| compound | symmetry | method | result |
|---|---|---|---|
| Sn3S2Se4 | R3, No. 146 | PBE+D3(BJ) | c13 16.36 GPa; c33 30.85 GPa; c44 10.84 GPa; Poisson's ratio νH in the Hill approximation 0.252 |
| SnGeSeTe | R3m, No. 160 | PBE | c13 19.81 GPa; c33 34.50 GPa; c44 23.61 GPa; Poisson's ratio νH in the Hill approximation 0.232; polycrystalline longitudinal sound velocity 3.209 km/s; shear sound speed (polycrystalline) 1.897 km/s |
| RuCoSi2 | P4/mmm, No. 123 | PBEsol | c13 167.1 GPa; c33 443.5 GPa; c44 78.22 GPa; direction-averaged Drude plasma frequency 4.484 eV; in-plane Drude plasma frequency 4.920 eV; c-axis Drude plasma frequency 3.451 eV |
| GaBP2 | P3m1, No. 156 | vdW-DF-C09 | c13 38.25 GPa; c33 296.1 GPa; c44 62.15 GPa; Poisson's ratio νH in the Hill approximation 0.206; Vickers hardness predicted by an empirical model 11.72 GPa; polycrystalline longitudinal sound velocity 7.533 km/s |